Sr2CaAu(001) surface in Pnma, orthorhombic, 10.7 Å film by DFT-r2SCAN -> N(E) within ~0.2 eV of E_F 0.870 states/eV per atom
Co2Ni3Al3 in Amm2, orthorhombic by SevenNet-0 (machine-learned potential) (remark: doubtful: it relaxed to a cell whose proportions differ from the given one's by over 8%) -> bulk modulus K 159 GPa
Zr3Ti5Si8 in Pm, monoclinic, silver at the titanium position (Ag_Ti) (site 5 of 5), 20% Ag by TPSS -> N(E) within ~0.4 eV of E_F 0.516 states/eV per atom
CuBi in Pmma, orthorhombic, 2D sheet, 1 layer by PET-MAD-S 1.6 (machine-learned potential) (remark: doubtful: it includes the strain energy of another functional's geometry) -> E_f 0.10 eV/atom
shcherbinaite (vanadium pentoxide), (100) slab, 3.5 Å film by DFT-r2SCAN -> surface formation energy 0.46 J/m²
CoSn2 in I4/mcm, Ge substituting for Co, 1 in 8 by DFT-HSE06 -> N(E) within ~0.4 eV of E_F 0.378 states/eV per atom
W4B3(010) surface in C2/m, monoclinic, 7.7 Å film by DFT-PBEsol -> N(E) within ~0.2 eV of E_F 0.571 states/eV per atom
BaSrCa2Pt in P4/mmm, tetragonal by rMS-RPBEl -> N(E) within ~0.4 eV of E_F 0.795 states/eV per atom
CaMgLa2(110) surface in P4mm, tetragonal, 5.2 Å film by DFT (LDA) -> calculated band gap E_g 0.00 eV
MgCo in Fd-3m, cubic, neutral cobalt vacancy (V_Co) (site 2 of 2), 24-atom cell by HSE12s -> N(E) within ~0.4 eV of E_F 0.340 states/eV per atom, spin polarization near the Fermi level -16.31 %, total spin moment per cell 21.28 Bohr magnetons, highest spin magnetic moment among all atomic sites 2.382 Bohr magnetons
GeBi2S2Te2 in R3m, sheet, 1 layer by DFT (LDA) -> E_f -0.22 eV/atom
Cu2HgGeSe2Te2 in Fmm2, neutral Se-on-Ge antisite, 32-atom cell, from the pure elements by DFT-PBEsol -> formation enthalpy 1.37 eV